Simulation summary

transition state in the aqueous oxidation of the Si-H bond of Si(SiH3)3-H (a cluster model of silicon) by HOCl, 3 further explicit waters, etchant at 1 mol/L, one-step oxidation; at this point: Si-O forms, H-O forms, Si-H breaks, O-Cl breaks and H transfer by ωB97M-V/SMD//B3LYP-D4 => Si–H(leaving group) Wiberg bond index 0.63, IAO partial charge of the central Si 0.34 e, intrinsic atomic orbital (IAO) charge of the departing hydrogen -0.08 e, bond order (Wiberg) of the nascent Si–O bond 0.43
second transition state in the aqueous cleavage of the Si-H bond of Si(SiH3)2F-H (a cluster model of silicon) by acid hydrolysis with H3O⁺, 3 further explicit waters, etchant at 1 mol/L, associative path; at this point: Si-H breaks and 2 H transfers by ωB97M-V/SMD//B3LYP-D4 => Si–H(leaving group) Wiberg bond index 0.38, IAO partial charge of the central Si 0.96 e, intrinsic atomic orbital (IAO) charge of the departing hydrogen -0.28 e
intermediate in the aqueous oxidation of the Si-H bond of Si(SiH3)2(OH)-H (a cluster model of silicon) by H2SO5, 3 further explicit waters, etchant at 1 mol/L, its parts already together, multistep oxidation; at this point: adduct by ωB97M-V/SMD//B3LYP-D4 => Si–H(leaving group) Wiberg bond index 0.93, IAO partial charge of the central Si 0.61 e, intrinsic atomic orbital (IAO) charge of the departing hydrogen -0.13 e
the second transition state in the aqueous oxidation of the Si-H bond of SiH2(NH2)-H (a cluster model of hydrogen-rich nitride or polysilazane) by peracetic acid, 3 further explicit waters, etchant at 1 mol/L, multistep oxidation; at this point: H-O forms, Si-H breaks and O-O breaks by ωB97M-V/SMD//B3LYP-D4 => Si–H(leaving group) Wiberg bond index 0.59, IAO partial charge of the central Si 1.06 e, intrinsic atomic orbital (IAO) charge of the departing hydrogen -0.15 e
second transition state in the aqueous oxidation of the Si-H bond of Si(OSiH3)(SiH3)2-H (a cluster model of silicon's native oxide) by H2O2 with F⁻, 3 further explicit waters, etchant at 1 mol/L, its parts already together, multistep oxidation; at this point: H-O forms, Si-H breaks, O-O breaks and H transfer by ωB97M-V/SMD//B3LYP-D4 => Si–H(leaving group) Wiberg bond index 0.52, IAO partial charge of the central Si 0.85 e, intrinsic atomic orbital (IAO) charge of the departing hydrogen -0.17 e
second transition state in the aqueous cleavage of the Si-H bond of SiH3-H by HF2⁻ with NH4⁺, 3 further explicit waters, etchant at 1 mol/L, its parts already together, associative path; at this point: Si-H breaks and H transfer by ωB97M-V/SMD//B3LYP-D4 => Si–H(leaving group) Wiberg bond index 0.38, IAO partial charge of the central Si 0.89 e, intrinsic atomic orbital (IAO) charge of the departing hydrogen -0.25 e
the intermediate in the aqueous oxidation of the Si-H bond of SiH3-H by ClO⁻, 3 further explicit waters, etchant at 1 mol/L, multistep oxidation; at this point: adduct by ωB97M-V/SMD//B3LYP-D4 => Si–H(leaving group) Wiberg bond index 0.90, IAO partial charge of the central Si 0.63 e, intrinsic atomic orbital (IAO) charge of the departing hydrogen -0.19 e, Si-O Wiberg bond order (new bond) 0.25
first intermediate in the aqueous cleavage of the Si-H bond of Si(OH)3-H by water (helped by NH3), 3 further explicit waters, etchant at 1 mol/L, associative path; at this point: adduct by ωB97M-V/SMD//B3LYP-D4 => Si–H(leaving group) Wiberg bond index 0.74, IAO partial charge of the central Si 1.63 e, intrinsic atomic orbital (IAO) charge of the departing hydrogen -0.33 e